With r2SCAN meta-GGA, we obtain for Hf (space group P63/mmc, #194) (in tension along [10-10], other stresses relaxed) (remark: past the first instability in r2SCAN) a minimum eigenvalue of the acoustic tensor at 7.5% tensile strain of 28.9 GPa, a minimum eigenvalue of the acoustic tensor at 12.5% tensile strain of -24.6 GPa and a minimum eigenvalue of the acoustic tensor at 20% tensile strain of -63.8 GPa.
Calculations on Co (space group P63/mmc, #194) (under a constant hydrostatic pressure of 4 GPa, in tension along [0001], other stresses relaxed, stress and strain counted from the hydrostatic state) with DFT (PBEsol) (remark: past the first instability in PBEsol) yield a minimum eigenvalue of the acoustic tensor at 12.5% tensile strain of 35.0 GPa and a minimum eigenvalue of the acoustic tensor at 20% tensile strain of -2.4 GPa.
Calculations on ZrN (space group Fm-3m, #225) (under a constant hydrostatic pressure of 8 GPa, in tension along [100], other stresses relaxed, stress and strain counted from the hydrostatic state) with r2SCAN meta-GGA (remark: past the first instability in r2SCAN) yield a minimum eigenvalue of the acoustic tensor at 10% tensile strain of 74.8 GPa and a minimum eigenvalue of the acoustic tensor at 12.5% tensile strain of 21.8 GPa.
Calculations on Ti5Si3 (space group P63/mcm, #193) (Mn5Si3-type structure, in tension along [0001], other stresses relaxed) with r2SCAN meta-GGA (remark: run without spin, though a magnetic state lies lower at the highest stress; past the first instability in r2SCAN) yield a minimum eigenvalue of the acoustic tensor at 10% tensile strain of -5.2 GPa and a minimum eigenvalue of the acoustic tensor at 17.5% tensile strain of 16.6 GPa.
With r2SCAN meta-GGA, we obtain for WC (space group P-6m2) (WC-type structure, in biaxial tension in (0001), equal strains in the plane, free along its normal) (remark: past the first instability in r2SCAN) a minimum acoustic tensor eigenvalue ρv² under 16% biaxial strain of 46.5 GPa.
With r2SCAN meta-GGA, we obtain for CdTe (space group F-43m) (in tension along [100], other stresses relaxed) (remark: past the first instability in r2SCAN) a minimum eigenvalue of the acoustic tensor at 30% tensile strain of -0.3 GPa.
With r2SCAN meta-GGA, we obtain for RhAl (space group Pm-3m) (in tension along [111], other stresses relaxed) (remark: past the first instability in r2SCAN) a minimum eigenvalue of the acoustic tensor at 17.5% tensile strain of 16.8 GPa.
With r2SCAN+rVV10, we obtain for ZrS2 (space group P-3m1, #164) (1T polytype, in shear on (0001) along [-1100], other stresses relaxed) (remark: the indices depend on the axes' setting, which may be turned 180° about c from the usual one) a minimum eigenvalue of the acoustic tensor at 10.5% shear strain of 0.8 GPa.
Calculations on SiC (space group F-43m) (in hydrostatic tension) with r2SCAN meta-GGA yield a stiffness of the softest long-wavelength acoustic mode at 12% mean linear strain of 91.4 GPa.
With r2SCAN meta-GGA, we obtain for ZrAl3 (space group I4/mmm, #139) (D023 structure, in tension along [001], other stresses relaxed) a minimum eigenvalue of the acoustic tensor at 10% tensile strain of 53.9 GPa and a minimum eigenvalue of the acoustic tensor at 12.5% tensile strain of 47.2 GPa.